DFT results

| Formula | Symmetry | Method | Result | experimental value |
|---|---|---|---|---|
| SrO | Pm-3m | r2SCAN | cell length a 3.110 Å; density 5.718 g/cc; mean nearest-neighbour (NN) spacing 2.694 Å | SrO (Fm-3m): density 4.9 g/cm³ |
| Hf₃Cu₂AgS₈ | R3̄m | r2SCAN | heat of formation -1.2 eV atom⁻¹ | - |